{"formula": "rhombohedral RhYH6", "sg": "R-3m", "xc": "r2SCAN", "CBM effective mass [m_e]": 0.54}